Simulation summary

| formula | space group | system | method | result |
|---|---|---|---|---|
| WVSi4 | Cmmm, orthorhombic | - | DFT (PBEsol) | density of states within about 0.2 eV of the Fermi level 0.323 states/eV per atom; shear modulus (Hill average) 169.1 GPa; Young's modulus (Hill average) 399.4 GPa; Drude plasma energy (mean over directions) 3.772 eV; resistivity times mean free path, ρλ (mean over directions) 16.91 10⁻¹⁶ Ω m²; Poisson's ratio (Hill average) 0.181 |
| B2 CoAl | Pm-3m | at 15 GPa | WC | density of states within about 0.2 eV of the Fermi level 0.362 states/eV per atom; mean Fermi velocity 3.508 10⁵ m/s; Drude plasma energy (mean over directions) 4.204 eV; resistivity times mean free path, ρλ (mean over directions) 16.51 10⁻¹⁶ Ω m² |
| TiWAl6 | Cmmm | - | DFT (PBEsol) | bulk modulus 135 GPa |
| PdVSi | P4/nmm, tetragonal | - | DFT (PBEsol) | resistivity times mean free path, ρλ (along c) 30.80 10⁻¹⁶ Ω m² |
| NaBr | Fm-3m | on the lattice of NaCl | DFT (PBEsol) | mean distance to the nearest neighbour 2.802 Å; mean distance from the Br site to its 6 nearest neighbours 2.802 Å |
| Mg2BaP2 | P-3m1, trigonal | - | r2SCAN meta-GGA | computed smallest direct gap 2.101 eV |
| TiPdGe | F-43m | - | GW (G₀W₀@PBE) | computed band gap 0.82 eV |
| NaPCO | R3m | - | DFT (PBEsol) | energy of formation -0.46 eV/atom |